* La2GaTe (Cmcm): hybrid DFT (HSE06) (remark: without LO-TO splitting) top zone-centre optical mode 160 cm⁻¹
* A15 Nb3In, -1% (110) biaxial strain: DFT (r2SCAN) average DOS within approximately ±0.2 eV of the Fermi level 1.373 states/eV per atom, energy relative to the unstrained structure -0.438 meV/atom, average in-plane normal stress (+ tensile, − compressive) -0.392 GPa
* La2Mn2O3Te2 (I4/mmm), -0.8% biaxial strain in the (100) plane: DFT (PBEsol) average volume per atom 19 Å3/atom
* Ta3Ir (Pm-3n): DFT-LDA lowest q = 0 optical phonon frequency ν_opt (minus sign if imaginary) 94.29 cm⁻¹
* HfTaNb2Ge2 (I4mm, No. 107): DFT (r2SCAN) ρ 10.82 g cm⁻³, mean nearest-neighbor separation 2.702 Å, unit-cell parameter a 3.817 Å, lattice parameter c 14.54 Å, Ta-site bond length averaged over the 5 nearest neighbours 2.747 Å
* BaMgTl3 (I-4m2, No. 119): DFT (PBEsol) average volume per atom 30 Å3/atom
* MoIr5 (Cmmm, No. 65): DFT (r2SCAN) (remark: without LO-TO splitting) top zone-centre optical mode 228 cm⁻¹
* LaPdGe2Sn (I4mm): DFT (r2SCAN) lowest q = 0 optical phonon frequency ν_opt (minus sign if imaginary) 64.02 cm⁻¹
* Cu2In3 (P-3m1, No. 164): hybrid DFT (HSE06) average volume per atom 20 Å3/atom
* Zr2Zn3In (Pmm2, No. 25): HSE12s average DOS within approximately ±0.2 eV of the Fermi level 0.398 states/eV per atom
* Sc6AlN7 (Immm, No. 71), +1.6% (001) biaxial strain: MVS theoretical band gap 0.6 eV
* TaNiSi (F-43m, No. 216), +1% (001) biaxial strain: HISS average volume per atom 15 Å3/atom
* Ag2WTe4 (I-42m, No. 121): BEEF-vdW compression modulus 12 GPa
* NbPtIr4 (F-43m, No. 216): DFT (r2SCAN) lowest q = 0 optical phonon frequency ν_opt (minus sign if imaginary) -99.73 cm⁻¹
* Co2IrZn (P4/mmm, No. 123): DFT (r2SCAN) ρ 12.32 g cm⁻³, mean nearest-neighbor separation 2.574 Å, unit-cell parameter a 3.640 Å, lattice parameter c 3.817 Å, Co-site bond length averaged over the 12 nearest neighbours 2.616 Å
* In2Te (C2/m, No. 12): HSEsol average DOS within approximately ±0.2 eV of the Fermi level 0.171 states/eV per atom
* ordered Ge0.125Si0.875 (I-42m, No. 121), +1% (001) biaxial strain: DFT-LDA average volume per atom 20 Å3/atom
* hexagonal close-packed titanium, +1.2% (10-10) biaxial strain: DFT (PBEsol) lowest q = 0 optical phonon frequency ν_opt (minus sign if imaginary) 124.7 cm⁻¹
* zirconium disulfide (ZrS2) (Cmc21, No. 36): rVV10 theoretical band gap 0.9 eV [expt.: ZrS2 (P-3m1): band gap 1.68 eV (n-type)]
* magnesium nitride (Mg3N2) (R-3c, No. 167): hybrid DFT (HSE06) theoretical lowest direct band-gap energy E_dir 2.293 eV [expt.: Mg3N2 (anti-bixbyite, Ia-3): band gap 2.8 eV]
* ordered AlP0.5Sb0.5 (R3m, No. 160), at a pressure of 4 GPa: DFT (PBEsol) (remark: without LO-TO splitting) top zone-centre optical mode 442 cm⁻¹
* Mg2CdZnSe2S2 (Cm): r2SCAN+D3(BJ)-ATM theoretical band gap 2.3 eV
* K2MgCl2I2 (I4/mmm, No. 139): DFT (PBEsol) compression modulus 19 GPa
* Sn2Ta2O7 (C2/m, No. 12): SOGGA11 (remark: doubtful: it includes the strain energy of another functional's geometry) formation energy per atom -1.8 eV/atom
* LiRuBi2O6 (R3, No. 146): rVV10 (remark: not the ground state; doubtful: so small a gap may close between the k-points) theoretical band gap 0.1 eV
* Li4CuNF2 (Immm, No. 71): AK13 effective mass of electrons 0.54 m_0
* Zr2TaVN4 (P3m1, No. 156): DFT-LDA average volume per atom 10 Å3/atom
* Au2AgCu (Cmmm, No. 65): PET-OMAD-S (machine-learned potential) average volume per atom 16 Å3/atom
* GeSi3C3Sn (Cm, No. 8): HSE12s theoretical lowest direct band-gap energy E_dir 0.664 eV
* AlRh2Si (P4/mmm, No. 123): rSCAN formation energy per atom -0.8 eV/atom
* NaLi4NBr2 (R-3m, No. 166): DFT (r2SCAN) harmonic average of the effective mass of holes over crystal directions 1.129 m_0
* AlB2-type YB2 (P6/mmm): DFT (PBEsol) ρλ product along [001] 14.04 10⁻¹⁶ Ω m²